Computed values

Task: estimate the vdW-DF3-opt1 result for Ti4Si3Pd (P4/mmm).
Answer: density of states within about 0.2 eV of the Fermi level 0.737 states/eV per atom

Task: estimate the HSE result for Sc3Ni2Zn (P4/mmm).
Answer: density of states within about 0.2 eV of the Fermi level 0.472 states/eV per atom

Task: estimate the LDA result for Mg2YAu2 intermetallic (I4/mmm).
Answer: density of states within about 0.2 eV of the Fermi level 0.495 states/eV per atom, elastic constant C11 91.01 GPa, elastic constant C12 97.72 GPa, elastic constant C13 77.35 GPa, elastic constant C33 170.7 GPa and elastic constant C44 30.78 GPa

Task: estimate the r²SCAN result for HfPd intermetallic (Cmcm).
Answer: density of states within about 0.2 eV of the Fermi level 0.578 states/eV per atom, mean Fermi velocity 3.425 10⁵ m/s, Drude plasma energy (mean over directions) 3.586 eV and resistivity times mean free path, ρλ (mean over directions) 16.96 10⁻¹⁶ Ω m²